DFT results

[hybrid DFT (HSE06)] cubic InAs(100)/chalcopyrite MgGeAs2(001) heterostructure (remark: not checked against measurements): valence offset (film less substrate) = 0.20 eV
[r²SCAN+rVV10 with HSE06 band edges] cubic CaO(100)/kesterite Cu2ZnSnS4(001) heterostructure: valence offset (film less substrate) = -1.78 eV, conduction offset (film less substrate) = 2.20 eV
[r²SCAN+rVV10 with HSE06 band edges] hexagonal WSe2(0001)/rhombohedral GeSb2Te4(0001) heterostructure (remark: this method missed its lab check): valence offset (film less substrate) = -0.40 eV, conduction offset (film less substrate) = 0.87 eV
[r²SCAN+rVV10 with HSE06 band edges] cubic ZnGa2O4(100)/tetragonal Zn3P2(001) heterostructure (remark: this method missed its lab check): valence offset (film less substrate) = -4.44 eV, conduction offset (film less substrate) = -1.20 eV
[r²SCAN+rVV10 with HSE06 band edges] orthorhombic Bi2SiO5(110)/orthorhombic PtO2(010) heterostructure (remark: this method missed its lab check): valence offset (film less substrate) = -0.03 eV, conduction offset (film less substrate) = 1.56 eV
[r²SCAN+rVV10 with HSE06 band edges] CdSb-type ZnAs(001)/tetragonal Zr3GeO8(101) heterostructure: valence offset (film less substrate) = 3.37 eV, conduction offset (film less substrate) = -1.43 eV
[r²SCAN+rVV10 with HSE06 band edges] cuprite Cu2O(110)/rhombohedral GeTe(11-20) heterostructure (remark: this method missed its lab check): valence offset (film less substrate) = -0.64 eV
[r²SCAN+rVV10 with HSE06 band edges] cubic Cs2PbCl6(110)/monoclinic BiSe2(100) heterostructure: valence offset (film less substrate) = -2.06 eV, conduction offset (film less substrate) = -0.33 eV
[r²SCAN+rVV10 with HSE06 band edges] rhombohedral Bi2Te3(0001)/orthorhombic ZnGeN2(010) heterostructure: valence offset (film less substrate) = 0.91 eV, conduction offset (film less substrate) = -2.27 eV
[r²SCAN+rVV10 with HSE06 band edges] Pnnm FeSe2(101) on P21/c As2Se3(010): valence offset (film less substrate) = 0.32 eV, conduction offset (film less substrate) = -0.08 eV
[r²SCAN+rVV10 with HSE06 band edges] wurtz-stannite Cu2HgSiSe4(010)/rhombohedral Bi2Te3(0001) heterostructure: valence offset (film less substrate) = -0.20 eV, conduction offset (film less substrate) = 0.72 eV
[r²SCAN+rVV10 with HSE06 band edges] tetragonal Zr3GeO8(001)/trigonal CaCd2P2(0001) heterostructure: valence offset (film less substrate) = -4.56 eV, conduction offset (film less substrate) = -0.46 eV